First-principles data

We ran a collision-limit estimate on CCSD(T)//PBE0-D3(BJ) on the gas-phase reaction BiEt → Bi + Et (remark: not checked against measurements) and found that its log10 of an upper bound on the high-pressure rate constant in s⁻¹ at 200 °C is 0.0, its log10 of an upper bound on the high-pressure rate constant in s⁻¹ at 300 °C is 2.9 and its log10 of an upper bound on the high-pressure rate constant in s⁻¹ at 400 °C is 4.9.
We ran a collision-limit estimate on CCSD(T)//PBE0-D3(BJ) on the gas-phase reaction BBr3(PH3) → BBr3 + PH3 (remark: not checked against measurements) and found that its log10 of an upper bound on the high-pressure rate constant in s⁻¹ at 200 °C is 12.8.
When the gas-phase reaction La(EtCp)3 → La(EtCp)2 + EtCp is calculated with a collision-limit estimate on r²SCAN-D4//PBE0-D3(BJ) (remark: not checked against measurements), the log10 of an upper bound on the high-pressure rate constant in s⁻¹ at 200 °C is -22.4, the log10 of an upper bound on the high-pressure rate constant in s⁻¹ at 300 °C is -14.8 and the log10 of an upper bound on the high-pressure rate constant in s⁻¹ at 400 °C is -9.4.
When the gas-phase reaction Ag(acnac) → Ag + acnac (acnac: 4-methylamino-3-penten-2-onato) is calculated with a collision-limit estimate on ωB97M(2)//PBE0-D3(BJ) (remark: not checked against measurements), the log10 of an upper bound on the high-pressure rate constant in s⁻¹ at 200 °C is -8.0, the log10 of an upper bound on the high-pressure rate constant in s⁻¹ at 300 °C is -3.7 and the log10 of an upper bound on the high-pressure rate constant in s⁻¹ at 400 °C is -0.6.
When the gas-phase reaction PtF3 → PtF2 + F is calculated with a collision-limit estimate on ωB97M-V//PBE0-D3(BJ) (remark: not checked against measurements; spin-orbit coupling is treated only roughly), the log10 of an upper bound on the high-pressure rate constant in s⁻¹ at 200 °C is -9.2, the log10 of an upper bound on the high-pressure rate constant in s⁻¹ at 300 °C is -4.9 and the log10 of an upper bound on the high-pressure rate constant in s⁻¹ at 400 °C is -1.9.
We ran a collision-limit estimate on PBE0-D3(BJ) on the gas-phase reaction AsMe2(NHMe) → AsMe2 + NHMe (remark: not checked against measurements) and found that its log10 of an upper bound on the high-pressure rate constant in s⁻¹ at 200 °C is -8.6, its log10 of an upper bound on the high-pressure rate constant in s⁻¹ at 300 °C is -3.8 and its log10 of an upper bound on the high-pressure rate constant in s⁻¹ at 400 °C is -0.5.
When the gas-phase reaction BiH2(iPr) → BiH2 + iPr is calculated with a collision-limit estimate on CCSD(T)//PBE0-D3(BJ) (remark: not checked against measurements), the log10 of an upper bound on the high-pressure rate constant in s⁻¹ at 200 °C is -1.6, the log10 of an upper bound on the high-pressure rate constant in s⁻¹ at 300 °C is 1.9 and the log10 of an upper bound on the high-pressure rate constant in s⁻¹ at 400 °C is 4.4.
We ran a collision-limit estimate on CCSD(T)//PBE0-D3(BJ) on the gas-phase reaction WOCl4(OH2) → WOCl4 + H2O (remark: not checked against measurements) and found that its log10 of an upper bound on the high-pressure rate constant in s⁻¹ at 200 °C is 10.1, its log10 of an upper bound on the high-pressure rate constant in s⁻¹ at 300 °C is 11.2 and its log10 of an upper bound on the high-pressure rate constant in s⁻¹ at 400 °C is 11.9.
When the gas-phase reaction ZrCl4(NH3) → ZrCl4 + NH3 is calculated with a collision-limit estimate on PBE0-D3(BJ) (remark: not checked against measurements), the log10 of an upper bound on the high-pressure rate constant in s⁻¹ at 200 °C is 6.9, the log10 of an upper bound on the high-pressure rate constant in s⁻¹ at 300 °C is 8.6 and the log10 of an upper bound on the high-pressure rate constant in s⁻¹ at 400 °C is 9.8.
We ran a collision-limit estimate on ωB97M(2)//PBE0-D3(BJ) on the gas-phase reaction GaFCl2 → GaFCl + Cl (remark: not checked against measurements) and found that its log10 of an upper bound on the high-pressure rate constant in s⁻¹ at 200 °C is -27.2, its log10 of an upper bound on the high-pressure rate constant in s⁻¹ at 300 °C is -19.5 and its log10 of an upper bound on the high-pressure rate constant in s⁻¹ at 400 °C is -14.1.
When the gas-phase reaction GeCl2(thf) → GeCl2 + THF (thf: tetrahydrofuran) is calculated with a collision-limit estimate on PBE0-D3(BJ) (remark: not checked against measurements), the log10 of an upper bound on the high-pressure rate constant in s⁻¹ at 200 °C is 10.3, the log10 of an upper bound on the high-pressure rate constant in s⁻¹ at 300 °C is 11.7 and the log10 of an upper bound on the high-pressure rate constant in s⁻¹ at 400 °C is 12.7.
When the gas-phase reaction Rh(EtCp)(CO)2 → Rh(CO)2 + EtCp is calculated with a collision-limit estimate on CCSD(T)//PBE0-D3(BJ) (remark: not checked against measurements), the log10 of an upper bound on the high-pressure rate constant in s⁻¹ at 200 °C is -22.8, the log10 of an upper bound on the high-pressure rate constant in s⁻¹ at 300 °C is -15.2 and the log10 of an upper bound on the high-pressure rate constant in s⁻¹ at 400 °C is -9.8.